Computed values

* negative-ion formation pathway As(SiH3) + e⁻ → SiH3⁻ + As in the gas phase: B2GP-PLYP-D3(BJ)//ωB97X-D3(BJ) (remark: not checked against measurements) 0 K thermochemical limit for the reaction 1.16 eV
* tetragonal (P42/nmc) ZrO2:Al with Al at a cation-site fraction of 18.8% and compensating V_O at an O-site fraction of 4.69%, fully relaxed Zr26Al6O61 supercell, one special quasi-random structure: LDA (remark: the same calculation in r2SCAN+rVV10 missed its lab check; the polar phase is strongly distorted; the tetragonal cell is distorted, and is tetragonal only on average) energy relative to the polar orthorhombic Pca2_1 phase -89.0 meV per formula unit